Computed values

Task: estimate the transition-state theory on optB88-vdW//r2SCAN+rVV10 result for Mo(C6H6)2 adsorbed on a-SiO₂ with an OH site density of 4.1 sites/nm² (A = 1.45 nm² per cell) (remark: not checked against measurements; a structure isn't fully relaxed; one patch of a glass that a learned potential made; the slab has a lower form).
Answer: E_a(molecular desorption, 250 °C) in the Arrhenius rate law 1.07 eV, log10[k_des,mol (s⁻¹)] at 150 °C 4.0, log10[k_des,mol (s⁻¹)] at 250 °C 6.5, log10[k_des,mol (s⁻¹)] at 350 °C 8.1 and log10[k_des,mol (s⁻¹)] at 450 °C 9.3

Q: What does r2SCAN+rVV10 give for (Pb, Ta) co-doped rutile TiO₂ with 1 Pb and 2 Ta on Ti sites in 8 formula units (lowest in energy of the arrangements tried, relaxed to σ_ij = 0, Cm space group) (remark: not checked against measurements)?
A: The ECoN(Ti) is 4.8, the maximum Ti displacement from the ideal position is 0.54 Å, the mean distance between lead and its coordinating neighbours is 2.397 Å, the minimum bond length around Pb is 2.368 Å, the ECoN(Pb) is 6 and the maximum Pb displacement from the ideal position is 0.04 Å.

Q: What does r2SCAN+rVV10 give for the etch step *WBr2 + *Br → WBr3(g) (the W is an adatom, and takes Br from the terrace) on W(110) with a terrace Br coverage of 3.5 nm⁻² (surface area of 1.13 nm² per cell) (remark: not checked against measurements; the open-shell product is less sure)?
A: The overall reaction energy to the desorbed products is 6.93 eV and the energy change on desorption of the gaseous product is 6.00 eV.

Q: What does ωB97M-V//ωB97X-D3(BJ) give for the gas-phase dissociation CH2(SiCl3)2⁺ → SiCl3CH2⁺ (rearranged) + SiCl3 (parent molecule: bis(trichlorosilyl)methane) (remark: not checked against measurements)?
A: The D(0 K) is 1.98 eV.